* ordered Zr0.5Ti0.5O2 (space group I-4m2), (001)-plane biaxial strain: +1.5%: GGA-PBE strain component in the direction normal to (001) -1.876 %
* PtCuSn2 (space group Pnnm), +1.5% biaxial strain in the (001) plane: GGA-PBE (remark: doubtful) strain component in the direction normal to (001) -1.681 %
* LaCeNiO4 (space group I4mm), (001)-plane biaxial strain: +1.5%: GGA-PBE (remark: doubtful) strain component in the direction normal to (001) -1.483 %
* CoNi2Ge6 (space group I4/mmm), (001)-plane biaxial strain: -0.5%: GGA-PBE strain component in the direction normal to (001) 0.602 %
* TiNbN2 (space group P4/mmm), (001)-plane biaxial strain: +1.5%: GGA-PBE strain component in the direction normal to (001) -0.547 %
* CuBiOTe (space group P4/nmm), (001)-plane biaxial strain: +0.5%: r²SCAN strain component in the direction normal to (001) -0.537 %
* ordered Cd0.5Zn0.5Se (space group P-4m2), (001)-plane biaxial strain: +3%: r²SCAN strain component in the direction normal to (001) -3.941 %
* Li3CuO3 (space group P4_2/mnm), (001)-plane biaxial strain: +1.5%: GGA-PBE strain component in the direction normal to (001) -1.281 %
* KNi2Se2 (space group I4/mmm), (001)-plane biaxial strain: +1.6%: GGA-PBEsol strain component in the direction normal to (001) -2.259 %
* CrN (chromium nitride) (space group I4/mmm), (001)-plane biaxial strain: -1.2%: DFT-LDA strain component in the direction normal to (001) 0.387 %
* Sr2ZrTiO6 (space group P4/mcc), +1% biaxial strain in the (001) plane: GGA-PBEsol strain component in the direction normal to (001) -0.580 %
* ordered Cs0.5Rb0.5Cl (space group P4/mmm), (001)-plane biaxial strain: +1%: GGA-PBE strain component in the direction normal to (001) -0.285 %